First-principles data

ZnSnSbBi, (11-20) film, about 9 Å thick (on the ordered crystal's own axes), with P for the outermost Bi by HSE06 => IP 4.97 eV
orthorhombic CoSe₂, substitutional Ni on the Co site (NiCo), 1 in 8 by optPBE-vdW (remark: doubtful: it includes the strain energy of another functional's geometry) => energy of substitution 0.18 eV
V8Ni [I4/mmm] by HSE06 => average DOS within approximately ±0.2 eV of the Fermi level 0.654 states/eV per atom
Sc2InGaN4 [R3m], neutral N vacancy (next to 6 Sc), 32-atom cell, from the pure elements by r2SCAN+D3(BJ)-ATM => ΔE_f 4.90 eV
Ba₄Ni intermetallic [No. 43], neutral Ba monovacancy (VBa) (13-fold site), 30-atom cell, Ni-rich by HSE06 (remark: doubtful: it includes the strain energy of another functional's geometry) => ΔE_f 1.25 eV
Hf₃Co₄Ge₄ (hafnium cobalt germanide) [No. 71] by HSE06 => average DOS within approximately ±0.4 eV of the Fermi level 0.382 states/eV per atom
NbVC (niobium vanadium carbide) [No. 156], substitutional Ge on the C site (Ge_C) (next to 6 V), 1 in 12 by PET-MAD-S 1.6 (machine-learned potential) => energy of substitution 3.66 eV
Na₂CaBr₄ (sodium calcium bromide) [No. 12] by PBEsol => E_f -1.88 eV/atom
ordered Ga₀.₅Al₀.₅Sb [No. 21], neutral native Ga interstitial (Gaᵢ), 24-atom cell, from the pure elements by AM05 (remark: doubtful: it includes the strain energy of another functional's geometry) => ΔE_f 1.43 eV
SrCd₂As₂ (strontium cadmium arsenide) [No. 164], substitutional In on the Cd site (InCd), 1 in 12 by PBEsol => calculated HOMO-LUMO gap 0.000 eV
Ba₂Mg₄In₃Ga intermetallic [No. 115], neutral Mg monovacancy (VMg) (site 2 of 3), 30-atom cell by HSE06 (remark: doubtful: the average over energy may be far from the value at the Fermi level itself, and can even change the other way) => average DOS within approximately ±0.4 eV of the Fermi level 0.468 states/eV per atom
In₆GaN₇ (indium gallium nitride) [No. 119], substitutional As on the N site (AsN) (site 1 of 4), 7.14% As by r2SCAN+rVV10 => calculated HOMO-LUMO gap 0.000 eV